First-principles data

At the r2SCAN meta-GGA level, In₃Ga (#63) shows a reflectance (450 nm) of 91 %, a reflectance (550 nm) of 90 %, a reflectance (633 nm) of 90 % and a reflectance (650 nm) of 90 %.

According to r2SCAN meta-GGA, Y₂Ir₉B₆ (#191) has a reflectance (450 nm) of 44 %, a reflectance (550 nm) of 41 %, a reflectance (633 nm) of 42 % and a reflectance (650 nm) of 43 %.

At the r2SCAN meta-GGA level, Fe₅Ge (#164) shows a reflectance (450 nm) of 48 %, a reflectance (550 nm) of 51 %, a reflectance (633 nm) of 58 % and a reflectance (650 nm) of 60 %.

According to r2SCAN meta-GGA, AgAl3 (R-3m) has a reflectance (450 nm) of 84 %, a reflectance (550 nm) of 78 %, a reflectance (633 nm) of 81 % and a reflectance (650 nm) of 82 %.

At the r2SCAN meta-GGA level, PdZr₆N₄ (#63) shows a reflectance (450 nm) of 48 %, a reflectance (550 nm) of 58 %, a reflectance (633 nm) of 61 % and a reflectance (650 nm) of 62 %.

At the r2SCAN meta-GGA level, MnPd6Sn (P4/mmm) shows a reflectance (450 nm) of 60 %, a reflectance (550 nm) of 61 %, a reflectance (633 nm) of 60 % and a reflectance (650 nm) of 60 %.

According to r2SCAN meta-GGA, Y₆SiSe₅ (#12) has a reflectance (450 nm) of 22 %, a reflectance (550 nm) of 20 %, a reflectance (633 nm) of 12 % and a reflectance (650 nm) of 16 %.

According to r2SCAN meta-GGA, Pt5Ag2Zn (I4/mmm) has a reflectance (450 nm) of 65 %, a reflectance (550 nm) of 66 %, a reflectance (633 nm) of 68 % and a reflectance (650 nm) of 69 %.

According to r2SCAN meta-GGA, YMg₉Ag₃ (#12) has a reflectance (450 nm) of 67 %, a reflectance (550 nm) of 66 %, a reflectance (633 nm) of 66 % and a reflectance (650 nm) of 66 %.

According to r2SCAN meta-GGA, Sc6InBi (P4/mmm) has a reflectance (450 nm) of 40 %, a reflectance (550 nm) of 43 %, a reflectance (633 nm) of 48 % and a reflectance (650 nm) of 48 %.

At the r2SCAN meta-GGA level, V₄W₅Mo₄ (#12) shows a reflectance (450 nm) of 57 %, a reflectance (550 nm) of 56 %, a reflectance (633 nm) of 59 % and a reflectance (650 nm) of 59 %.

According to r2SCAN meta-GGA, Pd₂ZnSi₂ (#12) has a reflectance (450 nm) of 50 %, a reflectance (550 nm) of 54 %, a reflectance (633 nm) of 56 % and a reflectance (650 nm) of 55 %.